V6Ni3Pt (Amm2), at 12 gigapascals
functional: GGA-PBEsol
density of states N(E) averaged over approximately EF ± 0.2 eV: 0.921 states/eV per atom

VHfTaS6 (R-3), R-3 atomic arrangement with 100% mixed pairs
functional: GAM
net magnetization: 0.22 Bohr magnetons per atom

Sb2AlP2As (I4/mmm)
functional: LDA
remark: doubtful
density of states N(E) averaged over approximately EF ± 0.2 eV: 0.212 states/eV per atom

SnSi4CGe4 (I-4m2), [110]–[001] shear strain: +4.5%
functional: MACE-MPA-0 (machine-learned potential)
strain energy per atom: 3.455 meV atom⁻¹
shearing stress: 1.243 GPa

HfMoSn2S8 (C2/m)
functional: AM05
density of states N(E) averaged over approximately EF ± 0.4 eV: 0.460 states/eV per atom

NaCaIrH6 (P4/nmm)
functional: r²SCAN
cell volume per atom: 10.6 Å³ per atom

Co2Pd5Ni5 (C2/m)
functional: r²SCAN
density ρ: 10.38 g/cm³
mean distance to the closest neighbouring atom: 2.538 Å
cell length a: 11.27 Å
cell length b: 3.584 Å
c: 8.375 Å
conventional-cell β: 116.9 deg

Hf2MgSi2 (Immm)
functional: r²SCAN
ΔHf: -0.58 eV atom⁻¹

potassium hexafluororhenate(IV) (P-3m1)
functional: HSE
calculated bandgap energy: 4.05 eV

ZrRhAl (P-62m)
functional: GGA-PBEsol
remark: without LO-TO splitting
highest optical phonon frequency at Γ: 337 cm⁻¹

CsNa2AsO4 (I-42m)
functional: GGA-PBEsol
B0: 44 GPa

Mg2SnSiN4 (I-42m), at 3 gigapascals
functional: HSE
cell length a: 4.474 Å
c: 9.420 Å
density ρ: 4.429 g/cm³
mean distance to the closest neighbouring atom: 1.868 Å
shortest Sn–neighbor distance in the first coordination shell: 2.067 Å
first-shell Sn bond distance (max.): 2.067 Å

BaSrAgSb (F-43m)
functional: r²SCAN
electron effective mass: 0.16 m0

Mo2W2S7Te (P3m1), +1.6% uniaxial strain along [11-20]
functional: GFN1-xTB (tight binding)
calculated bandgap energy: 1.02 eV

Pt5CuAl4 (P4/mmm)
functional: PET-OMat-S (machine-learned potential)
GH: 40.11 GPa
Hill-averaged Young's modulus: 112.2 GPa
elastic stiffness c11: 205.4 GPa
elastic stiffness c12: 197.0 GPa
elastic stiffness c13: 131.8 GPa
elastic stiffness c33: 329.6 GPa

C9Cl5N (P-1)
functional: HSE06+D3
cell volume per atom: 18.4 Å³ per atom

fcc xenon (Fm-3m)
functional: HSE06+D3
cell volume per atom: 71.6 Å³ per atom

SrPdS (I41md)
functional: vdW-DF2
cell volume per atom: 23.9 Å³ per atom

CsSrCO3F (P-6m2), biaxial ε∥ = -3%, (11-20) plane
functional: DD-PBE0
calculated bandgap energy: 8.21 eV

Cr2CdC (Cm), spins 120° spiral
functional: LDA
remark: doubtful
cell volume per atom: 11.7 Å³ per atom

Fe2Mo (P63/mmc), biaxial ε∥ = -0.75%, (11-20) plane
functional: EAM (force field)
cell volume per atom: 13.0 Å³ per atom

BiAsTe3 (P21/m)
functional: r²SCAN
cell length a: 7.266 Å
cell length b: 4.210 Å
c: 11.29 Å
density ρ: 6.518 g/cm³
mean distance to the closest neighbouring atom: 2.887 Å
conventional-cell β: 100.4 deg

Ag3Cu4 (I4/mmm), biaxial ε∥ = -3%, (001) plane
functional: BLYP
density of states N(E) averaged over approximately EF ± 0.2 eV: 0.285 states/eV per atom

Nb2W2S7Se (P3m1), +1.8% shear strain between [1-100] and [0001]
functional: rev-vdW-DF2
calculated bandgap energy: 0.00 eV